First-principles data

Q: What does r2SCAN+rVV10 give for Ba4AgSbI2 (P2/m, monoclinic)?
A: The nearest neighbours (Ba–Ag) is 3.35 Å, the nearest neighbours (Ba–Sb) is 3.41 Å and the nearest neighbours (Ba–I) is 3.61 Å.

Q: What does DFT-r2SCAN give for Ir-193 Moessbauer spectrometry of Ti2IrPtCu2In2 (P-4m2, tetragonal)?
A: The quadrupole splitting (Ir) is 0.17 mm/s, the field gradient Vzz (Ir) is 1.09 ×10²¹ V/m² and the field gradient's asymmetry (Ir) is 0.00.

Task: estimate the r2SCAN+rVV10 result for NaIrCl6 (C2/c, monoclinic).
Answer: sizes of spin moments (with spin-orbit coupling, Ir) 0.64 μB

Task: estimate the r2SCAN+U result for CoMnP2O7 (P1, triclinic).
Answer: rms displacement along one axis at 298 K (Co) 0.077 Å, rms displacement along one axis at 298 K (Mn) 0.091 Å, rms displacement along one axis at 298 K (P) 0.066 Å and rms displacement along one axis at 298 K (O) 0.097 Å

Q: What does G0W0@r2SCAN, plus r2SCAN's shift by spin-orbit coupling give for PtAs2 (platinum diarsenide) (Pa-3, cubic) (based on the r2SCAN crystal structure)?
A: The theoretical band gap is 0.49 eV.
As measured, it has a band gap of 0.5 eV (ceramic, thermal gap, approximate, resistivity vs temperature).

Q: What does r2SCAN with HSE06 band edges give for a Nb-site vacancy in R-niobium pentoxide (in the growth limit that most favours this defect)?
A: The formation energy with Fermi level at valence band top (charge 0) is 6.11 eV, the formation energy with Fermi level at valence band top (charge -1) is 7.46 eV, the formation energy with Fermi level at valence band top (charge -2) is 9.94 eV and the formation energy with Fermi level at valence band top (charge -5) is 17.69 eV.

Q: What does r2SCAN + spin-orbit coupling give for Zr2MnNi2 (Immm)?
A: The orbital moments (spins along c, Zr) is -0.007 μB, the orbital moments (spins along c, Mn) is 0.012 μB and the orbital moments (spins along b, Mn) is 0.011 μB.

Task: estimate the r2SCAN + spin-orbit coupling result for TlCrHfSe4 (P2/m).
Answer: orbital moments (spins along b, Cr) 0.005 μB and orbital moments (spins along [1 0 −0.78], Cr) 0.005 μB

Q: What does r2SCAN + spin-orbit coupling give for holes in Y4C7 (P21/c) (remark: The undoped crystal's own electrons and holes change the coefficient by 10 μV/K or more up to 10¹⁹ per cm³ at 900 K, and the second set's often at heavier doping and lower temperature too. Those values hang on the gap, and on giving electrons and holes the same relaxation time. r2SCAN usually makes a gap too narrow. HSE06 gives these bands a gap of 1.19 eV)?
A: The Seebeck coefficient at 300 K (doping 1e+21 per cm³) is 53 μV/K.

Q: What does DFT-HSE06 give for interstitial Co in a-O0.6667Zr0.3333 (averaged over sites) (remark: this method failed its lab check; a learned potential made the glass)?
A: The transition level above valence band (+4/+2) is 1.10 eV and the transition level below conduction band (+4/+2) is 4.11 eV.

Q: What does r2SCAN+rVV10 give for MgHg2Te3 (Cmc21)?
A: The rms displacement at 298 K (Mg, a) is 0.156 Å, the rms displacement at 298 K (Mg, b) is 0.155 Å, the rms displacement at 298 K (Mg, c) is 0.153 Å, the rms displacement at 298 K (Hg, a) is 0.201 Å, the rms displacement at 298 K (Hg, b) is 0.205 Å and the rms displacement at 298 K (Hg, c) is 0.203 Å.

Task: estimate the r2SCAN + spin-orbit coupling result for electron transport in YSe2 (yttrium diselenide) (P2_1/c, monoclinic) (remark: The undoped crystal's own electrons and holes change the coefficient by 10 μV/K or more up to 10¹⁸ per cm³ at 300 K, up to 10¹⁹ at 600 K and up to 10²⁰ at 900 K, and the second set's often at heavier doping and lower temperature too. Those values, of which some even have their sign reversed, hang on the gap, and on giving electrons and holes the same relaxation time. r2SCAN usually makes a gap too narrow. HSE06 gives these bands a gap of 0.54 eV).
Answer: highest power factor over relaxation time (with a coefficient of at least 100 microvolt per K, 600 K) 7.8 ×10¹⁰ W/(m K² s)

Task: estimate the DFT-HSE06 result for a Ge antisite on the As site in BeGeAs2 (I-42d, tetragonal).
Answer: transition level above valence band (0/-1) 0.20 eV and transition level below conduction band (0/-1) 1.10 eV

Task: estimate the DFT-r2SCAN result for La2Ir (Cmc2_1, orthorhombic).
Answer: states at Fermi level with spin-orbit coupling 0.63 per eV per atom

Task: estimate the r2SCAN+rVV10 result for an In(101) coating on Si3N4(10−10) (α-silicon nitride structure) (remark: this method failed its lab check).
Answer: work of separation 1.19 J/m²

Task: estimate the r2SCAN + spin-orbit coupling result for FePS (P2/m, monoclinic).
Answer: magnetic anisotropy constant 0.012 MJ/m³ and magnetic anisotropy energy 0.0030 meV per magnetic atom

Q: What does HSE06 + spin-orbit coupling give for holes in parakeldyshite (Na2ZrSi2O7)?
A: The highest power factor over relaxation time (900 K) is 18 ×10¹⁰ W/(m K² s).

Task: estimate the r2SCAN+rVV10 result for Ba2RuAuN (P4/mmm, tetragonal).
Answer: field gradient Vzz (Au) 2.56 ×10²¹ V/m², field gradient's asymmetry (Au) 0.00, quadrupole coupling size (Au) 33.8 MHz and highest NQR line (Au) 16.9 MHz

Q: What does DFT-r2SCAN give for the 1L WS2/AlNbO4 interface (remark: a learned potential made the glass; this method failed its lab check)?
A: The insulator density is 3.511 g/cm³ and the insulator's optical permittivity is 3.348.

Q: What does DFT-r2SCAN give for the 197Au Mössbauer spectrum of Au2Bi (Fd-3m)?
A: The quadrupole splitting (Au) is -2.86 mm/s, the field gradient Vzz (Au) is -27.0 ×10²¹ V/m² and the field gradient's asymmetry (Au) is 0.00.

Q: What does r2SCAN + spin-orbit coupling give for LaFe6Si6 (P6/mmm, hexagonal)?
A: The orbital moments (spins along c, Fe) is 0.052 μB and the orbital moments (spins along a, Fe) is 0.053 μB.

Q: What does r2SCAN + spin-orbit coupling give for CaReBr6 (R-3, rhombohedral)?
A: The orbital moments (spins along [0.06 −0.24 1], Re) is -0.065 μB, the orbital moments (spins along [0.06 −0.24 1], Br) is 0.011 μB, the orbital moments (spins along [1 0.18 −0.02], Re) is -0.061 μB and the orbital moments (spins along [1 0.18 −0.02], Br) is 0.012 μB.

Task: estimate the DFT-r2SCAN result for YFeC (P42/mmc).
Answer: states at the Fermi level per eV per atom of its element (Y 4d) 0.47, states at the Fermi level per eV per atom of its element (Fe 3d) 0.45 and states at the Fermi level per eV per atom of its element (C 2p) 0.16

Q: What does DFT-r2SCAN give for Y3IrPtAl2Sn2 (Amm2)?
A: The field gradient Vzz (Ir) is 22.5 ×10²¹ V/m², the field gradient's asymmetry (Ir) is 0.42, the quadrupole coupling size (Ir) is 443 MHz, the highest NQR line (Ir) is 228 MHz, the field gradient Vzz (Pt) is -3.89 ×10²¹ V/m² and the field gradient's asymmetry (Pt) is 0.13.